## thermal ALD of RuAl on Al-terminated RuAl(100) from Ru(EtCp)2, then AlH3(N(CH3)3), doses: 10 Pa for 2 s then 100 Pa for 10 s, with 5 s purges
a mean-field microkinetic model on optB88-vdW//rev-vdW-DF2 (worse than guessing on published processes) results
remark: this model missed its lab check; depends on steps whose barriers are unknown; the model has no sink for the precursor's carbon, so any that stays limits growth; the cycles deposit an excess of the co-reactant's metal, with solid Al4C3 favoured; the co-reactant alone keeps depositing its own metal
net Al GPC at 200 °C: 6.5 atoms/nm²
net Ru GPC at 200 °C: 0.00 atoms/nm²
net Al GPC at 400 °C: 66000 atoms/nm²
net Ru GPC at 400 °C: 0.00 atoms/nm²